Simulation summary

When CrRh₂Sn (Fm3̄m) is calculated with optB86b-vdW (remark: doubtful: it includes the strain energy of another functional's geometry), the formation energy is -0.22 eV per atom.
We ran PBEsol on Ca₃MgC₆ (Pm) and found that its formation energy is -0.04 eV per atom.
When HfZrAl (P6₃/mmc) is calculated with PBEsol, the formation energy is -0.32 eV per atom.
When CdAt₂ (I4̄2d) is calculated with r2SCAN+rVV10 (remark: doubtful: it includes the strain energy of another functional's geometry), the formation energy is -0.73 eV per atom.
We ran r²SCAN on Ba2PdO2F2 (I4/mmm) and found that its formation energy is -2.81 eV per atom.
When Al₄GaN₅ (I4̄) is calculated with PET-MAD-S 1.6 (machine-learned potential), the formation energy is -1.44 eV per atom.
We ran HSE06 on Zn₂SbMn₃O₈ (R3̄m) (remark: not the ground state) and found that its formation energy is -1.67 eV per atom.
We ran HSE06 on Co₆Zn₂CdSi₃ (Cmmm) (remark: doubtful: it includes the strain energy of another functional's geometry) and found that its formation energy is -0.04 eV per atom.
When Ca₂SnN₂ (C2/m) is calculated with r²SCAN, the formation energy is -0.67 eV per atom.
We ran LAK on Pb₂Cd₃SnSe₆ (P3m1) and found that its formation energy is -0.60 eV per atom.
We ran r2SCAN+D3(BJ) on TaW₃S₇Te (P3m1) and found that its formation energy is -0.92 eV per atom.
We ran PBEsol on Ni2CuSn (Pmmn) and found that its formation energy is -0.19 eV per atom.
We ran PET-OMat-S (machine-learned potential) on BeSiAs2 (Amm2) and found that its formation energy is -0.15 eV per atom.
We ran optPBE-vdW on Ga₃Al₃As₂Sb₄ (P3m1) and found that its formation energy is -0.22 eV per atom.
We ran HSE06 on KAgBa₂Sb₂ (P6̄m2) (remark: doubtful: it includes the strain energy of another functional's geometry) and found that its formation energy is -0.69 eV per atom.
When Ir₂I₅Br (Cm) is calculated with LDA, the formation energy is -0.55 eV per atom.